trigonal Mg2BaSb2 (P-3m1, trigonal)
functional: Boltzmann equation in r2SCAN+rVV10
direction-averaged lattice thermal conductivity κL at room temperature from dispersion-corrected r2SCAN: 7.46 W/m·K

Na3NXe (Pm-3m), temperature: 300
functional: Boltzmann equation in r2SCAN+rVV10
direction-averaged lattice thermal conductivity κL at room temperature from dispersion-corrected r2SCAN: 1.67 W/m·K
300 K lattice thermal conductivity (LTC) in the lowest-κ direction from r2SCAN Boltzmann transport calculations: 1.67 W/m·K
lattice thermal conductivity anisotropy ratio κ_max/κ_min at room temperature (BTE, r2SCAN): 1.00
⟨Γ/ω⟩ (phonon BTE, r2SCAN, 300 K): 4.5 %
r2SCAN BTE coherent share of κ_lat at room temperature: 10 %